Computed values

In the lab, NdOF (phase not stated) shows a density of 6.69 g/cm³. With r2SCAN+rVV10, we obtain for NdOF in Pnma a density of 6.73 g/cm³ and an energy above competing phases of 17 meV/atom. With r2SCAN+rVV10, we obtain for chalcopyrite CdSnSb2 a density of 5.73 g/cm³, a cohesive energy of 2.65 eV/atom and a states at Fermi level of 0.001 per eV per atom.